Simulation summary

Crystal & Space group & Case & Theory & Remark & Result & experimental value \\
\hline
(010)-oriented PdTeSe surface & C2/m & 7.9 Å thin film & RPBE & - & theoretical electronic band gap 0.0 eV & - \\
ZnTe & F-43m & - & PBE+D3 & - & hole eff. mass (directional harmonic avg.) 0.193 m_0 & hole mass 0.65 m_e (298 K) \\
InGaS2 & P-3m1 & two-dimensional (2D) nanosheet, 1L nanosheet & PBE0@PBE & doubtful & conduction band minimum below the vacuum level 3.9 eV & - \\
CoCu3 & Fm-3m & - & PBE & - & mean atomic volume 12 Å^3/atom & - \\
BiSbTe3 & - & two-dimensional (2D) nanosheet & PBEsol & - & conduction band minimum below the vacuum level 4.4 eV & - \\
half-Heusler TiCoSb & F-43m & - & LDA & - & theoretical widest gap in the density of states around E_F 1.137 eV; theoretical ε(lowest unoccupied) − ε(highest occupied) 1.137 eV & - \\
(010)-oriented In2GaAl2As5 surface & Cm & 4.1 Å thin film & PBEsol & - & surface energy σ 0.5 J m-2 & - \\
Hf2SSe2Te & P3m1 & neutral S-on-Hf antisite (next to 3 Se and 3 Te), 24-atom cell, from the pure elements & r2SCAN+D3(BJ) & - & ΔE_f 4.5 eV & - \\
Sr2ZrTiO6 & I4/m & neutral O vacancy (site 2 of 2), 40-atom cell, from the pure elements & r2SCAN+D3(BJ) & doubtful: it includes the strain energy of another functional's geometry & ΔE_f 6.8 eV & - \\
Sb4SeTe5 & - & neutral Te vacancy (site 2 of 3) in a sheet, 20-atom supercell & HSE06@PBE & doubtful & E_vac − E_VBM 4.7 eV & - \\
NaLi3Nb4O12 & R3 & - & PBE & doubtful: it includes the strain energy of another functional's geometry & ΔE_f -2.5 eV atom⁻¹ & - \\
Ga2Al5As5Sb2 & Cm & Zn-on-Al substitution (site 1 of 5), 1-in-15 replacement & r²SCAN & doubtful & substitutional energy 0.6 eV & - \\
LaNi2P2 & I4/mmm & - & PBEsol & - & electronic density of states near the Fermi level (within about 0.2 eV) 0.369 states/eV per atom & - \\
NbSi3C4 & P3m1 & neutral Si vacancy (site 1 of 3), 32-atom supercell & GFN1-xTB (tight binding) & - & electronic density of states near the Fermi level (within about 0.4 eV) 0.578 states/eV per atom & - \\
CdAl & R-3m & (10-10) surface, 5.1 Å film & PET-MAD-S 1.6 (machine-learned potential) & - & surface energy σ 0.5 J m-2 & - \\
Zn2SeS & Pmn2_1 & - & PBE & - & theoretical E_g (direct) 1.932 eV & - \\